Simulation summary

crystal, space group, case, functional, mean distance to the nearest neighbour [Å], distance between the film's outermost nuclei [Å], shortest distance between two atoms [Å]
(100) Co3 O6 Pd2 Pt1 surface, No. 12, 12.7 Å thin film, DFT-LDA, 1.844, 12.18, 1.667